Calculated properties

Compound, Case, Theory, Remark, Result
Si dangling bond (backed by three C) with added O near the interface of nitrided SiO2 on the polar faces of 4H-SiC, "0.7 Å into the 4H-SiC from interface 1, the Si face, (0001), of 4H-SiC against nitrided SiO2", r2SCAN, "one site in one model; the site was built around H, so may be tight; a lower structure may be missing; the passivant also bonds to other atoms; not checked against measurements", "passivation energy (negative if exothermic) relative to molecular O2, for EF at the 4H-SiC mid-gap -4.22 eV; passivation reaction energy (negative if exothermic) from H2O, releasing H2 (Fermi level at mid-gap of 4H-SiC) -1.73 eV"
As vacancy with added O near the Al2O3/As-terminated GaAs(001) interface, "0.7 Å into the GaAs from interface 1, the upper As-terminated (001) face of GaAs against Al2O3", HISS, one site in one model; includes a wider rearrangement of the stack; the defect moves or rebonds away from this site; not checked against measurements, "E_pass (vs. O2 molecules, EF at GaAs midgap, exothermic if negative) -5.17 eV; passivation reaction energy (negative if exothermic) from H2O, releasing H2 (Fermi level at mid-gap of GaAs) -2.41 eV"